formula	case	functional	remark	result
uncovered TiN(100) surface	reaction Ru(dmbd)(CO)3 → Ru(dmbd)(CO)2* + CO* (dissociative adsorption; dmbd = 2,3-dimethylbutadiene), 1.16 nm² cell	r2SCAN+rVV10	-	Bader net atomic charge on the reacting Ti atom, transition state 1.85 e; Bader net atomic charge on the reacting N atom, transition state -1.71 e; Bader net atomic charge on the reacting Ru atom, transition state 0.73 e; Bader net atomic charge on the reacting C atom, transition state 0.62 e
unmodified anatase TiO2(101)	etch step CHF3(g) → CHF2 (on 1 O and 1 Ti) + F (on 1 Ti) (CHF3 breaking its C-F bond), 1.16 nm² cell	r2SCAN+rVV10	-	QTAIM charge of the reacting Ti atom in the transition state 2.38 e; QTAIM charge of the reacting O atom in the transition state -1.10 e; QTAIM charge of the reacting C atom in the transition state 1.70 e; QTAIM charge of the reacting F atom in the transition state -0.68 e
bare C54-TiSi2(001)	reaction Ru(dmpd)2 → C14H21Ru* + H* (by C-H scission; Ru(dmpd)2 = bis(2,4-dimethylpentadienyl)ruthenium), 1.57 nm² cell	r2SCAN+rVV10	other bonds change too; the slab has a lower form	Bader net atomic charge of the reacting Ti at the saddle point 1.32 e; Bader net atomic charge of the reacting C at the saddle point -0.22 e; Bader net atomic charge of the reacting H at the saddle point -0.24 e